| Crystal | Case | Functional | Remark | Initial-state O 1s core-level binding energy shift relative to the O average in the defect-free film [eV] | ΔE_B(O 1s, initial state) with respect to the same site in the defect-free cell [eV] |
|---|---|---|---|---|---|
| amorphous In-Ga-Zn oxide (In:Ga:Zn = 5:1:6) | O atom (bonded to 3 In and 1 Zn; 3.56 Å from the defect) at interstitial H (charge +1; as a hydroxyl; nearest metals Zn at 2.5 Å, Zn at 2.5 Å, Zn at 2.5 Å, Zn at 2.6 Å and Zn at 2.8 Å) | r2SCAN | not checked against measurements; a learned potential made the glass; includes a lasting rearrangement of the glass; without the cell's charged background, about 0.2 eV higher per unit of positive charge; with the core hole its sign may differ | 0.34 | 0.03 |
| In-Ga-Zn oxide (amorphous, 3:1:1 metal atomic ratio) | O atom (bonded to 1 In and 2 Ga; 3.44 Å from the defect) at interstitial H (charge +1; as a hydroxyl; nearest metals In at 2.6 Å, Ga at 2.7 Å, In at 2.7 Å, In at 2.8 Å and In at 2.8 Å) | r2SCAN | not checked against measurements; a learned potential made the glass; without the cell's charged background, about 0.2 eV higher per unit of positive charge; with the core hole its sign may differ | -0.06 | 0.04 |
| amorphous Ga-Zn oxide (Ga:Zn = 2:1) | O atom (bonded to 2 Ga and 2 Zn; 3.71 Å from the defect) at interstitial H (charge +1; as a hydroxyl; nearest metals Zn at 2.3 Å, Ga at 2.4 Å, Zn at 2.5 Å, Ga at 2.7 Å and Ga at 3.2 Å) | r2SCAN | not checked against measurements; a learned potential made the glass; includes a lasting rearrangement of the glass; without the cell's charged background, about 0.2 eV higher per unit of positive charge; with the core hole its sign may differ | 0.65 | 0.15 |
| a-In-Ga-O (cation ratio In:Ga = 1:1) | O atom (bonded to 3 In; 3.33 Å from the defect) at an O vacancy (charge 0; the missing O was bonded to 3 In and 1 Ga; nearest metals In at 1.7 Å, Ga at 1.8 Å, In at 2.2 Å, In at 2.6 Å and Ga at 3.0 Å) | r2SCAN | not checked against measurements; a learned potential made the glass; with the core hole its sign may differ | -0.37 | -0.11 |
| In-Ga-Zn oxide (amorphous, 3:2:1 metal atomic ratio) | O atom (bonded to 3 In and 1 Zn; 3.92 Å from the defect) at interstitial H (charge -1; as H on metal; nearest metals Zn at 1.7 Å, In at 1.8 Å, In at 2.6 Å, In at 3.3 Å and Ga at 3.7 Å) | r2SCAN | not checked against measurements; a learned potential made the glass; usually not the lowest form at this charge; without the cell's charged background, about 0.2 eV higher per unit of positive charge; with the core hole its sign may differ | -0.66 | 0.09 |
| In-Ga-Zn oxide (amorphous, 2:1:2 metal atomic ratio) | O atom (bonded to 2 Ga and 2 Zn; 3.22 Å from the defect) at an O vacancy holding one H (charge +1; as H on metal; the missing O was bonded to 2 In and 1 Zn; nearest metals In at 2.1 Å, Zn at 2.5 Å, Zn at 2.6 Å, In at 2.7 Å and Zn at 3.2 Å) | r2SCAN | not checked against measurements; a learned potential made the glass; without the cell's charged background, about 0.2 eV higher per unit of positive charge; with the core hole its sign may differ | 0.46 | 0.11 |
| a-Ga-Zn-O (cation ratio Ga:Zn = 5:1) | O atom (bonded to 3 Ga; 3.08 Å from the defect) at an O vacancy holding two H (charge 0; as two H on metals; the missing O was bonded to 2 Ga and 1 Zn; nearest metals Ga at 1.7 Å, Ga at 1.9 Å, Zn at 2.0 Å, Ga at 3.0 Å and Ga at 3.2 Å) | r2SCAN | not checked against measurements; a learned potential made the glass; with the core hole its sign may differ | 0.19 | -0.01 |
| amorphous InGaZnO4 of low density (5.24 g/cm³) | O atom (bonded to 1 In, 2 Ga and 1 Zn; to 2 Ga and 1 Zn without the defect; 3.17 Å from the defect) at an O vacancy holding one H (charge -1; as H on metal; the missing O was bonded to 2 In and 1 Zn; nearest metals In at 1.5 Å, In at 1.8 Å, Zn at 2.1 Å, Ga at 3.3 Å and Zn at 3.5 Å) | r2SCAN | not checked against measurements; a learned potential made the glass; it may ionize in a larger cell; metals trap two of the electrons, and in HSE06 such forms are almost never as stable as charge +1; without the cell's charged background, about 0.2 eV higher per unit of positive charge; with the core hole its sign may differ | 0.32 | 0.04 |
| In-Ga-Zn oxide (amorphous, 1:1:4 metal atomic ratio) | O atom (bonded to 2 In and 2 Zn; 2.39 Å from the defect) at an O vacancy with one H 4.2 Å away (charge -1; as H on metal; the missing O was bonded to 1 In and 3 Zn; the metals nearest to the vacant site are Ga at 1.5 Å, In at 1.8 Å, Zn at 2.5 Å, Zn at 2.6 Å and Zn at 3.3 Å) | r2SCAN | not checked against measurements; a learned potential made the glass; metals trap two of the electrons, and in HSE06 such forms are almost never as stable as charge +1; without the cell's charged background, about 0.2 eV higher per unit of positive charge; with the core hole its sign may differ | -0.53 | -0.31 |
| In-Ga-Zn oxide (amorphous, 4:1:1 metal atomic ratio) | O atom (bonded to 4 In; 3.26 Å from the defect) at interstitial H (charge -1; as H on metal; nearest metals In at 1.8 Å, Zn at 2.0 Å, In at 2.6 Å, Ga at 3.0 Å and Ga at 3.2 Å) | r2SCAN | not checked against measurements; a learned potential made the glass; usually not the lowest form at this charge; without the cell's charged background, about 0.2 eV higher per unit of positive charge; with the core hole its sign may differ | 0.33 | 0.24 |
| a-In-Ga-O (cation ratio In:Ga = 2:1) | O atom (bonded to 3 In and 1 Ga; to 3 In without the defect; 3.81 Å from the defect) at an O vacancy (charge +2; the missing O was bonded to 3 In and 1 Ga; nearest metals In at 2.4 Å, Ga at 2.5 Å, In at 2.5 Å, In at 2.6 Å and Ga at 3.3 Å) | r2SCAN | not checked against measurements; a learned potential made the glass; includes a lasting rearrangement of the glass; without the cell's charged background, about 0.2 eV higher per unit of positive charge; with the core hole its sign may differ | -0.10 | 0.36 |
| amorphous In-Ga-Zn oxide (In:Ga:Zn = 10:1:1) | O atom (bonded to 3 In; 3.00 Å from the defect) at interstitial H (charge -1; as a hydroxyl; nearest metals In at 2.7 Å, In at 2.8 Å, Zn at 2.9 Å, In at 3.2 Å and In at 3.3 Å) | r2SCAN | not checked against measurements; a learned potential made the glass; it may ionize in a larger cell; metals trap two of the electrons, and in HSE06 such forms are almost never as stable as charge +1; without the cell's charged background, about 0.2 eV higher per unit of positive charge; with the core hole its sign may differ | -0.29 | -0.02 |